First-principles data

Task: estimate the r²SCAN-D4//ωB97X-D3(BJ) result for gaseous SeHMe (name: hydrido(methyl)selenium) (remark: not checked against measurements; the ion is at best metastable).
Answer: adiabatic electron affinity (anion is a weakly bound complex of fragments) -0.25 eV

Q: What does ωB97M-V//ωB97X-D3(BJ) give for gaseous ZnH(OH) (name: hydrido(hydroxo)zinc) (remark: not checked against measurements; the ion is at best metastable)?
A: The EA_adiab is -0.20 eV and the anion vertical detachment energy is 0.50 eV.

Q: What does ωB97M-V//ωB97X-D3(BJ) give for gaseous Cu (name: copper atom) (remark: not checked against measurements)?
A: The EA_adiab is 1.09 eV.

Q: What does B2GP-PLYP-D3(BJ)//ωB97X-D3(BJ) give for gaseous NO2 (name: nitrogen dioxide)?
A: The EA_adiab is 2.13 eV.

Q: What does ωB97M-V//ωB97X-D3(BJ) give for gaseous Ta(NH2)4 (name: tetraamidotantalum) (remark: not checked against measurements; the ion is at best metastable)?
A: The EA_adiab is -0.25 eV and the anion vertical detachment energy is 0.58 eV.

Q: What does ωB97M-V//ωB97X-D3(BJ) give for gaseous SbH(NHMe)2 (name: hydridobis(methylamido)antimony) (remark: not checked against measurements; the ion is at best metastable)?
A: The EA_adiab is -0.28 eV and the anion vertical detachment energy is 1.01 eV.

Q: What does ωB97M-V//ωB97X-D3(BJ) give for gaseous ZrCp(NMe2)3 (name: (cyclopentadienyl)tris(dimethylamido)zirconium) (remark: not checked against measurements; the ion is at best metastable)?
A: The EA_adiab is -0.18 eV and the anion vertical detachment energy is 0.39 eV.

Task: estimate the r²SCAN-D4//ωB97X-D3(BJ) result for gaseous RuF2(OH) (name: difluoro(hydroxo)ruthenium) (remark: not checked against measurements; a ground state's spin is unsure).
Answer: EA_adiab 2.14 eV